InGaZnO4 (R3m) with F on 1% of the O sites (4.9×10²⁰ cm⁻³) (crystal with Ga and Zn in separate layers, periodic array of neutral dopants, site beside 1 Ga and 3 Zn, at the undoped r2SCAN lattice, site symmetry 3m, no spin-orbit coupling) was studied in TASK on r2SCAN geometries (remark: not checked against measurements; another form is close in energy, and other methods may prefer it), where its v_doped/v_undoped (band velocity at the Fermi surface, supercell folding corrected) equals 1, its spectral weight of the unfolded band at the Fermi surface equals 99 %, its contribution of fluorine orbitals to the band on the Fermi surface (FS) equals 0.2 % and its pre-doping band weight on the replaced atom at EF equals 0.4 %.